First-principles data

Crystal & Symmetry & Theory & Result \\
\hline
Mg30NiVO32 & P4/mmm & r2SCAN+U & quadrupole coupling size (V) 0.399 MHz; highest NQR line (V) 0.085 MHz \\
Mg2HfZr & P4mm & r2SCAN & quadrupole coupling size (Zr) 12.0 MHz; highest NQR line (Zr) 3.61 MHz \\